Calculated properties

compound & space group & case & theory & remark & result \\
\hline
Ti3TaWC5 & R3m & neutral Ta-on-Ti antisite (site 3 of 3), 40-atom cell & r2SCAN & - & mean radial shift ⟨Δr⟩ of the defect's first neighbours (negative if inward) 0.018 Å; maximum change in position of a host atom 0.118 Å \\
ZnCu$_{2}$Ag$_{12}$ intermetallic & Immm, no. 71 & - & r2SCAN & doubtful: the k-mesh, or the interpolation on it, may be too coarse & unit-cell parameter a 3.954 Å; b-axis length 8.596 Å; lattice parameter c 14.41 Å \\
Pd7B3 & P63mc & neutral B vacancy, 40-atom cell, Pd-rich & PBEsol & - & ΔE$_{f}$ -0.1 eV \\
niobium molybdenum silicide (NbMoSi) & P-62m, no. 189 & - & r2SCAN & - & unit-cell parameter a 6.919 Å; lattice parameter c 3.336 Å; theoretical density 7.814 g/cm3; average nearest-neighbour interatomic distance 2.561 Å; closest atom–atom distance 2.446 Å \\
tantalum tungsten nitride (TaWN) & P4/nmm, no. 129 & (100) face, slab thickness = 9.2 Å & r2SCAN+SOC & - & specific surface energy 3.6 J m⁻² \\
barium ytterbium rhenium oxide (Ba$_{2}$YbReO$_{6}$) & Fm-3m, no. 225 & substitutional Cl on the O site, substitution level 1/24 & HSE06 & doubtful: the run may have ended in a false, metastable or unconverged electronic or spin state & near-Fermi-level density of states (DOS, window half-width ≈ 0.4 eV) 0.403 states/eV per atom \\
Na2NiVF7 & Imma & - & HSE06 & not the ground state & theoretical widest gap in the density of states around E$_{F}$ 3.480 eV; theoretical E$_{LUMO}$ − E$_{HOMO}$ 3.480 eV; maximum site-projected spin moment 1.799 Bohr magnetons \\
La2BiFeO6 & R3 & neutral Cu interstitial, 30-atom cell & PBEsol & - & net magnetic moment of the simulation cell (spin only) 14 Bohr magnetons; maximum site-projected spin moment 3.841 Bohr magnetons \\
AuCo$_2$Te$_4$ & I4$_1$/amd, #141 & - & optB86b-vdW & - & near-Fermi-level density of states (DOS, window half-width ≈ 0.4 eV) 0.405 states/eV per atom \\
Co$_{2}$Ru$_{4}$Ni$_{6}$Cu$_{3}$ intermetallic & C2/m, no. 12 & - & PET-OMat-S (machine-learned potential) & - & G$_{Hill}$ 94.76 GPa; Hill Young's modulus E$_{H}$ 246.0 GPa; highest Γ-point phonon frequency of the simulation cell 276.0 1/cm; formation energy referenced to the P-3m1 phases of Co$_{2}$Ni$_{2}$Cu and Ru$_{2}$Ni$_{2}$Cu 10.24 meV/atom; VRH Poisson's ratio 0.298; polycrystalline P-wave velocity 5.752 km/s \\
scandium gallium oxide (Sc$_{4}$Ga$_{2}$O) & - & slab cut parallel to the (100) plane, ≈8-Å-thick layer with the outermost Sc substituted by Lu, indices in the ordered crystal's lattice basis & r2SCAN & - & electron work function 3.3 eV \\
Sr$_{2}$Au$_{3}$AgAl$_{4}$ intermetallic & C222, no. 21 & substitutional Cd on the Al site (site 3 of 3), substitution level 1/12 & vdW-DF3-opt2 & - & near-Fermi-level density of states (DOS, window half-width ≈ 0.4 eV) 0.479 states/eV per atom \\
α-CuInSe$_{2}$ & - & substitutional Co on the In site, substitution level 1/10 & r2SCAN & - & net magnetic moment of the simulation cell (spin only) 2.015 Bohr magnetons; maximum site-projected spin moment 2.302 Bohr magnetons \\
Cu$_{2}$CdGeSe$_{3}$Te & Cm, no. 8 & substitutional Bi on the Te site, substitution level 1/4 & r2SCAN & - & unit-cell parameter a 8.369 Å; b-axis length 8.263 Å; lattice parameter c 7.015 Å; average distance from the impurity site to the 4 nearest atoms 2.710 Å; change in average atomic volume 0.545 % \\
scandium platinum sulfide (Sc$_{6}$PtS$_{2}$) & P-62m, no. 189 & - & PBEsol & - & formation energy from the elements -1.1 eV atom⁻¹ \\
CoAg$_{3}$C$_{6}$N$_{6}$ & P-31m, no. 162 & neutral Ag vacancy, simulation box of 32 atoms & PBEsol & - & net magnetic moment of the simulation cell (spin only) 0.997 Bohr magnetons; maximum site-projected spin moment 0.220 Bohr magnetons \\